Q: What does PBEsol give for ZrO2 (Pca21)?
A: The ΔE vs. fluorite phase is -30.34 meV atom⁻¹.

Task: estimate the WC result for monoclinic HfO2 (P21/c) (remark: doubtful: it includes the strain energy of another functional's geometry).
Answer: ΔE vs. fluorite phase -69.45 meV atom⁻¹